Calculated properties

r2SCANh predicts that hexagonal PbCu5MgCa6P5 (space group P-62m, #189) has a theoretical band gap of 0.49 eV. hybrid DFT (HSE06) gives RbKCuP (space group Pbcm) a theoretical band gap of 1.92 eV. PBE0 gives triclinic Hf15Ca16PoO48 (space group P-1, #2) a theoretical band gap of 5.56 eV. r2SCANh gives Zn16ReP7N24 (space group Cm) a theoretical band gap of 1.78 eV. DFT (PBEsol) gives hexagonal W3VC4 (space group P6_3mc, #186) a theoretical band gap of 0.00 eV. r2SCAN+rVV10 predicts that Cu2FeInSe4 (space group I-42m) has a theoretical band gap of 0.28 eV. hybrid DFT (HSE06) predicts that orthorhombic Y2GeO4S (space group Pbcm, #57) has a theoretical band gap of 3.38 eV. DFT (r2SCAN) predicts that monoclinic MnCaSiO5 (space group C2/c, #15) has a theoretical band gap of 1.92 eV. DFT (r2SCAN) predicts that orthorhombic Ga2Zr8CsSi4As2 (space group Cmmm, #65) has a theoretical band gap of 0.00 eV. DFT (r2SCAN) predicts that orthorhombic Pt2MgSr2 (space group Immm, #71) has a theoretical band gap of 0.00 eV. r2SCANh gives Sr23ThPoTe7O48 (space group P-1) a theoretical band gap of 2.86 eV. DD-RSH-CAM with spin-orbit coupling gives SrTaF7 (space group P21/m) a theoretical band gap of 11.70 eV.